HSEsol run on MnRhTe (F-43m), (110) surface, 10.7 Å film finished: computed band gap Eg = 0.00 eV